Task: estimate the r2SCAN result for Hg2Zn3Se3Te2 (R3m).
Answer: mean atomic volume 27.7 Å^3/atom

Task: estimate the PBEsol result for Sr2UCu2S5 (C2/m).
Answer: mean atomic volume 20.7 Å^3/atom

Q: What does PET-OMat-S (machine-learned potential) give for Ni4Cu4Zn (I4/mmm)?
A: The mean atomic volume is 11.4 Å^3/atom.

Q: What does PBEsol+D3 give for Na3LiO4 (Cm)?
A: The mean atomic volume is 12.5 Å^3/atom.